cubic CSiO4 [F-43m, #216] / PBE / E_form -1.53 eV atom⁻¹
tetragonal PbAl2TiO6 [P4/mmm, #123] / RPBE (remark: doubtful: it includes the strain energy of another functional's geometry) / E_form -1.93 eV atom⁻¹
orthorhombic Au3Cu4 [Imm2, #44] / PBEsol / E_form -0.02 eV atom⁻¹
Cs2Cd3N2S [P6/mmm] / revPBE (remark: doubtful: it includes the strain energy of another functional's geometry) / E_form 0.14 eV atom⁻¹
tetragonal BeZnO2 [I-42d, #122] / PBEsol / E_form -2.13 eV atom⁻¹
rhombohedral LiNbS3 [R3c, #161] / PBEsol / E_form -0.97 eV atom⁻¹
MnNiSe2 [R-3m] / MACE-MPA-0 (machine-learned potential) / E_form -0.23 eV atom⁻¹
tetragonal MgCdTe2 [P-4m2, #115] / PBEsol / E_form -0.60 eV atom⁻¹